First-principles data

* Sc2Mg2Cu2AgZn (space group P-4m2): r²SCAN electrons per atom (filled shells, Sc 3d) 2.2, band centre from the Fermi level (filled shells, Sc 3d) -1.63 eV, electrons per atom (filled shells, Cu 3d) 9.8, band centre from the Fermi level (filled shells, Cu 3d) -3.05 eV, electrons per atom (filled shells, Ag 4d) 9.8, band centre from the Fermi level (filled shells, Ag 4d) -5.52 eV
* LaTb₃Cr₄O₁₂ (space group Pm, no. 6): r²SCAN+U electrons per atom (filled shells, Cr 3d) 4.1, band centre from the valence band top (filled shells, Cr 3d) -2.31 eV, electrons per atom (filled shells, O 2p) 4.9, band centre from the valence band top (filled shells, O 2p) -3.24 eV
* La₂PtAl₆Si₄ (space group R3̄m, no. 166): r²SCAN electrons per atom (filled shells, Al 3p) 1.9, band centre from the Fermi level (filled shells, Al 3p) -4.30 eV, electrons per atom (filled shells, Si 3p) 3.1, band centre from the Fermi level (filled shells, Si 3p) -3.04 eV
* C13H14O3S (space group P-1): r²SCAN+rVV10 electrons per atom (filled shells, S 3p) 4.0, band centre from the valence band top (filled shells, S 3p) -2.57 eV
* Fe₂IrSi (space group P4mm, no. 99): r²SCAN electrons per atom (filled shells, Fe 3d) 6.8, band centre from the Fermi level (filled shells, Fe 3d) -2.82 eV, electrons per atom (filled shells, Ir 5d) 8.1, band centre from the Fermi level (filled shells, Ir 5d) -3.94 eV, electrons per atom (filled shells, Si 3p) 2.9, band centre from the Fermi level (filled shells, Si 3p) -5.55 eV
* CaBiCr₂O₆ (space group Pmn2₁, no. 31): r²SCAN+U electrons per atom (filled shells, Bi 6s) 1.7, band centre from the Fermi level (filled shells, Bi 6s) -8.49 eV, electrons per atom (filled shells, Bi 6p) 1.2, band centre from the Fermi level (filled shells, Bi 6p) -4.55 eV, electrons per atom (filled shells, Cr 3d) 4.0, band centre from the Fermi level (filled shells, Cr 3d) -2.72 eV
* Pd₃(AsO₄)₂ (space group P1̄, no. 2): r²SCAN electrons per atom (filled shells, Pd 4d) 8.5, band centre from the valence band top (filled shells, Pd 4d) -1.80 eV, electrons per atom (filled shells, As 4s) 0.6, band centre from the valence band top (filled shells, As 4s) -10.21 eV, electrons per atom (filled shells, As 4p) 1.2, band centre from the valence band top (filled shells, As 4p) -6.32 eV
* Tl₃IBr₄ (space group Pmmn, no. 59): r²SCAN+rVV10 electrons per atom (filled shells, Tl 6s) 2.0, band centre from the valence band top (filled shells, Tl 6s) -3.88 eV, electrons per atom (filled shells, Tl 6p) 0.8, electrons per atom (filled shells, I 5p) 4.8, band centre from the valence band top (filled shells, I 5p) -2.36 eV, electrons per atom (filled shells, Br 4p) 5.3
* KPrPdO3 (space group C2/m): r²SCAN electrons per atom (filled shells, K 3p) 6.0, band centre from the valence band top (filled shells, K 3p) -13.04 eV, electrons per atom (filled shells, Pr 5d) 1.3, band centre from the valence band top (filled shells, Pr 5d) -3.15 eV, electrons per atom (filled shells, Pd 4d) 8.5, band centre from the valence band top (filled shells, Pd 4d) -2.46 eV
* Nb₄Mo₂Sn₃C₃ (space group C2/c, no. 15): r²SCAN electrons per atom (filled shells, Nb 4d) 4.2, band centre from the Fermi level (filled shells, Nb 4d) -3.41 eV, electrons per atom (filled shells, Mo 4d) 5.2, band centre from the Fermi level (filled shells, Mo 4d) -3.27 eV, electrons per atom (filled shells, Sn 5s) 1.4, band centre from the Fermi level (filled shells, Sn 5s) -8.09 eV
* KTl₂In₃Br₆ (space group C2/m, no. 12): r²SCAN+rVV10 electrons per atom (filled shells, K 3p) 6.0, band centre from the valence band top (filled shells, K 3p) -13.05 eV, electrons per atom (filled shells, Tl 6s) 1.9, band centre from the valence band top (filled shells, Tl 6s) -4.39 eV, electrons per atom (filled shells, Tl 6p) 0.9, electrons per atom (filled shells, In 5s) 1.9
* La₆HfO₁₂ (space group R3̄, no. 148): r²SCAN electrons per atom (filled shells, La 5d) 1.1, band centre from the Fermi level (filled shells, La 5d) -1.97 eV, electrons per atom (filled shells, La 4f) 0.2, band centre from the Fermi level (filled shells, La 4f) -1.07 eV, electrons per atom (filled shells, Hf 5d) 1.7, band centre from the Fermi level (filled shells, Hf 5d) -2.28 eV
* C₇H₁₂ClNO₃S (space group P1̄, no. 2): r²SCAN+rVV10 electrons per atom (filled shells, C 2p) 2.7, band centre from the valence band top (filled shells, C 2p) -4.68 eV, electrons per atom (filled shells, H 1s) 0.6, band centre from the valence band top (filled shells, H 1s) -5.65 eV, electrons per atom (filled shells, O 2p) 4.6, band centre from the valence band top (filled shells, O 2p) -3.74 eV
* HfIr₂ (space group I4₁/amd, no. 141): r²SCAN electrons per atom (filled shells, Hf 5d) 3.0, band centre from the Fermi level (filled shells, Hf 5d) -3.11 eV, electrons per atom (filled shells, Ir 5d) 7.9, band centre from the Fermi level (filled shells, Ir 5d) -2.96 eV
* Pt3Au2 (space group R-3m): r²SCAN electrons per atom (filled shells, Pt 5d) 9.0, band centre from the Fermi level (filled shells, Pt 5d) -2.93 eV, electrons per atom (filled shells, Au 5d) 9.7, band centre from the Fermi level (filled shells, Au 5d) -4.25 eV
* TlNpCl₅ (space group C2/c, no. 15): r²SCAN+U electrons per atom (filled shells, Cl 3p) 5.3, band centre from the valence band top (filled shells, Cl 3p) -1.75 eV
* SnNb₅Se₈ (space group C2/m, no. 12): r²SCAN electrons per atom (filled shells, Sn 5s) 1.9, band centre from the Fermi level (filled shells, Sn 5s) -6.86 eV, electrons per atom (filled shells, Sn 5p) 1.8, electrons per atom (filled shells, Nb 4d) 4.2, band centre from the Fermi level (filled shells, Nb 4d) -2.97 eV, electrons per atom (filled shells, Se 4p) 4.3
* Sc₃AgO (space group Cmcm, no. 63): r²SCAN electrons per atom (filled shells, Sc 3d) 1.8, band centre from the Fermi level (filled shells, Sc 3d) -1.65 eV, electrons per atom (filled shells, Ag 4d) 9.7, band centre from the Fermi level (filled shells, Ag 4d) -5.36 eV, electrons per atom (filled shells, O 2p) 5.0, band centre from the Fermi level (filled shells, O 2p) -6.40 eV
* YbFe4Sb12 (space group Im-3): r²SCAN electrons per atom (filled shells, Yb 5d) 1.9, electrons per atom (filled shells, Yb 4f) 13.8, band centre from the Fermi level (filled shells, Yb 4f) -0.37 eV, electrons per atom (filled shells, Fe 3d) 7.0, band centre from the Fermi level (filled shells, Fe 3d) -1.79 eV, electrons per atom (filled shells, Sb 5s) 1.7
* Ti₁₀In₃Sb₃ (space group P6̄2m, no. 189): r²SCAN electrons per atom (filled shells, Sb 5s) 1.5, band centre from the Fermi level (filled shells, Sb 5s) -10.52 eV, electrons per atom (filled shells, Sb 5p) 3.7, band centre from the Fermi level (filled shells, Sb 5p) -3.93 eV
* Ba₃CrTi₂O₉ (space group C2/m, no. 12): r²SCAN+U electrons per atom (filled shells, Ba 5p) 5.9, band centre from the valence band top (filled shells, Ba 5p) -10.14 eV, electrons per atom (filled shells, Cr 3d) 4.0, band centre from the valence band top (filled shells, Cr 3d) -2.95 eV, electrons per atom (filled shells, Ti 3d) 2.0, band centre from the valence band top (filled shells, Ti 3d) -3.17 eV
* Sr₃Pd₃Zn₂ (space group Cmcm, no. 63): r²SCAN electrons per atom (filled shells, Pd 4d) 9.7, band centre from the Fermi level (filled shells, Pd 4d) -2.79 eV, electrons per atom (filled shells, Zn 3d) 10, band centre from the Fermi level (filled shells, Zn 3d) -7.28 eV
* Fr₂CuBrCl₆ (space group I4/mmm, no. 139): r²SCAN+rVV10 electrons per atom (filled shells, Cu 3d) 9.3, band centre from the valence band top (filled shells, Cu 3d) -2.64 eV, electrons per atom (filled shells, Br 4p) 4.8, band centre from the valence band top (filled shells, Br 4p) -2.32 eV, electrons per atom (filled shells, Cl 3p) 5.5, band centre from the valence band top (filled shells, Cl 3p) -1.82 eV
* C₃H₂O₄ (space group P4₁2₁2, no. 92): r²SCAN+rVV10 electrons per atom (filled shells, C 2p) 2.1, band centre from the valence band top (filled shells, C 2p) -6.20 eV, electrons per atom (filled shells, H 1s) 0.6, band centre from the valence band top (filled shells, H 1s) -4.83 eV, electrons per atom (filled shells, O 2p) 4.4, band centre from the valence band top (filled shells, O 2p) -3.50 eV